Computed values

[r²SCAN] copper thiogallate (CuGaS2) (space group F-43m): heat of formation = -0.61 eV atom⁻¹